MACE-MPA-0 (machine-learned potential) gives As$_{2}$Cu$_{3}$Ni in P$\bar{4}$m2, #115 an arithmetic mean of the Voigt and Reuss shear moduli of 18.71 GPa, a VRH Young's modulus of 53.08 GPa, a second-order elastic constant C$_{11}$ of 148.3 GPa, a second-order elastic constant C$_{12}$ of 79.01 GPa, a second-order elastic constant C$_{13}$ of 88.00 GPa and a second-order elastic constant C$_{33}$ of 179.2 GPa. WC gives Mo$_{5}$N$_{6}$W in C2/m, #12 (remark: doubtful: it includes the strain energy of another functional's geometry) an E$_{form}$ of -0.76 eV atom⁻¹.